ScSb5Se6Te3 in Cm, sheet, 1 layer
functional: r2SCAN+rVV10
remark: doubtful
EA: 3.79 eV